DFT results

- interstitial H near the Si(111)/Si3N4 interface, 0.9 Å into the amorphous Si3N4 from interface 1, bonded to 1 N at charge +1, bonded to 1 N at charge -1: TASK (remark: one site in one model; the H stays a proton, with its electrons on the stack's own atoms; the same calculation in HSE06 missed its lab check) disproportionation energy U_eff for 2 D^q → D^(q+1) + D^(q−1), q = 0 -0.83 eV
- subsurface O interstitial in RhAl(110) (Al/Rh termination), 1.3 O atoms/nm², most stable site 2.15 to 4.3 Å deep: rev-vdW-DF2 largest atomic displacement in the host lattice 0.54 Å, host deformation energy 1.78 eV